Calculations on tetragonal ordered MnRu2Si0.5Ge0.5 in P4/mmm with DFT (PBEsol) yield a mean atomic volume of 12.8 Å³/atom.

Calculations on hexagonal aluminum gold boride AlAuB4 in P6/mmm with MACE-MPA-0 (machine-learned potential) (remark: doubtful: the cell is unstable against strain in DFT) yield a C11 of 334.4 GPa, a C12 of 193.0 GPa, a C13 of 113.8 GPa, a C33 of 92.71 GPa and a C44 of -816.3 GPa.

With DFT (r2SCAN), we obtain for trigonal GaIn3N3As in P3m1 a ρ_calc of 6.433 g cm⁻³, a mean nearest-neighbour distance of 2.150 Å, a lattice constant a of 3.605 Å, a cell parameter along the c axis of 12.18 Å and an In-site bond distance averaged over the first neighbor shell of 2.179 Å.

Calculations on In2GaAlO6 in Cm (+1% biaxial strain in the (010) plane) with mBJ (remark: doubtful) yield a hole effective mass mh* harmonically averaged over directions of 3.791 mₑ.